First-principles data

| compound | space group | system | functional | conduction band minimum below the vacuum level [eV] |
|---|---|---|---|---|
| 4H-Ge | P63/mmc | (0001) surface, 20.0 Å film, hydrogen-capped | rSCAN | 4.0 |